Calculated properties

- tetragonal Cu2InGaTe4 in I-42m: r2SCAN+rVV10 maximum phonon frequency 227 cm^-1, highest LO phonon frequency at Γ 226 cm^-1, average phonon wavenumber 125 cm^-1, ΘD from the first moment of the phonon DOS 241 K, widest phononic band gap 9 cm^-1, zero-point energy (ZPE) 23.3 meV/atom
- orthorhombic Na2UO2(BO3) in Cmcm: r2SCAN+U maximum phonon frequency 1428 cm^-1, highest LO phonon frequency at Γ 1428 cm^-1, average phonon wavenumber 388 cm^-1, ΘD from the first moment of the phonon DOS 744 K, widest phononic band gap 213 cm^-1, zero-point energy (ZPE) 72.1 meV/atom
- triclinic CoSb2S2O4F12 in P-1: r2SCAN+U+rVV10 maximum phonon frequency 1331 cm^-1, highest LO phonon frequency at Γ 1331 cm^-1, average phonon wavenumber 336 cm^-1, ΘD from the first moment of the phonon DOS 645 K, widest phononic band gap 423 cm^-1, zero-point energy (ZPE) 62.5 meV/atom
- orthorhombic Na3AlP2 in Ibam: r2SCAN maximum phonon frequency 423 cm^-1, highest LO phonon frequency at Γ 420 cm^-1, average phonon wavenumber 201 cm^-1, ΘD from the first moment of the phonon DOS 385 K, widest phononic band gap 0 cm^-1, zero-point energy (ZPE) 37.4 meV/atom
- InCr2VO6 in R3: r2SCAN+U maximum phonon frequency 677 cm^-1, highest LO phonon frequency at Γ 664 cm^-1, average phonon wavenumber 385 cm^-1, ΘD from the first moment of the phonon DOS 738 K, widest phononic band gap 11 cm^-1, zero-point energy (ZPE) 71.6 meV/atom
- CaV2O5 in Pmmn: r2SCAN+U maximum phonon frequency 1010 cm^-1, highest LO phonon frequency at Γ 1008 cm^-1, average phonon wavenumber 395 cm^-1, ΘD from the first moment of the phonon DOS 757 K, widest phononic band gap 134 cm^-1, zero-point energy (ZPE) 73.4 meV/atom
- BaCu2Se2 in Pnma: r2SCAN maximum phonon frequency 197 cm^-1, average phonon wavenumber 114 cm^-1, ΘD from the first moment of the phonon DOS 220 K, widest phononic band gap 0 cm^-1, zero-point energy (ZPE) 21.3 meV/atom, specific heat capacity at constant volume cV (T = 298 K) 0.287 J g⁻¹ K⁻¹
- tetragonal Ba2ZnSe2F2 in P-4m2: r2SCAN maximum phonon frequency 355 cm^-1, highest LO phonon frequency at Γ 355 cm^-1, average phonon wavenumber 150 cm^-1, ΘD from the first moment of the phonon DOS 287 K, widest phononic band gap 0 cm^-1, zero-point energy (ZPE) 27.8 meV/atom
- triclinic KNd(SO4)2 in P-1: r2SCAN maximum phonon frequency 1260 cm^-1, highest LO phonon frequency at Γ 1260 cm^-1, average phonon wavenumber 476 cm^-1, ΘD from the first moment of the phonon DOS 914 K, widest phononic band gap 327 cm^-1, zero-point energy (ZPE) 88.6 meV/atom
- monoclinic MnRhTiSe4 in Cm: r2SCAN maximum phonon frequency 319 cm^-1, average phonon wavenumber 156 cm^-1, ΘD from the first moment of the phonon DOS 300 K, widest phononic band gap 20 cm^-1, zero-point energy (ZPE) 29.0 meV/atom, specific heat capacity at constant volume cV (T = 298 K) 0.317 J g⁻¹ K⁻¹
- monoclinic Cs2Ba3Cu2Sb2S10 in C2/m: r2SCAN+rVV10 maximum phonon frequency 426 cm^-1, average phonon wavenumber 156 cm^-1, ΘD from the first moment of the phonon DOS 299 K, widest phononic band gap 59 cm^-1, zero-point energy (ZPE) 29.0 meV/atom, specific heat capacity at constant volume cV (T = 298 K) 0.325 J g⁻¹ K⁻¹
- tetragonal Fe4Al3Si in P4/mmm: r2SCAN maximum phonon frequency 427 cm^-1, average phonon wavenumber 271 cm^-1, ΘD from the first moment of the phonon DOS 519 K, widest phononic band gap 0 cm^-1, zero-point energy (ZPE) 50.3 meV/atom, specific heat capacity at constant volume cV (T = 298 K) 0.516 J g⁻¹ K⁻¹